Calculated properties

| Formula | Functional | Remark | Common logarithm of the rate constant of the forward reaction in s⁻¹ per site, at 200 °C and unit coverages | Common logarithm of the rate constant of the forward reaction in s⁻¹ per site, at 300 °C and unit coverages | Common logarithm of the rate constant of the forward reaction in s⁻¹ per site, at 400 °C and unit coverages | lg(k<sub>rev</sub>/s⁻¹) at 300 °C, site-normalised, unit coverages |
|---|---|---|---|---|---|---|
| elementary step CH<sub>3</sub>C(C)C(CH<sub>3</sub>)O* + O* → CH<sub>3</sub>C(C)C(CH<sub>2</sub>)O* + OH* on Ru(0001) | harmonic transition-state theory on rev-vdW-DF2 | this method missed its lab check on barriers; the barrier may be too low, as DFT didn't follow the whole path | -0.1 | 2.1 | 3.5 | 6.4 |
| elementary step CH<sub>3</sub>CCHC(CH<sub>2</sub>)O* + O* → CH<sub>2</sub>CCHC(CH<sub>2</sub>)O* + OH* on Mo(110) | harmonic transition-state theory on RPBE//rev-vdW-DF2 | - | -2.7 | 0.0 | 1.9 | 8.6 |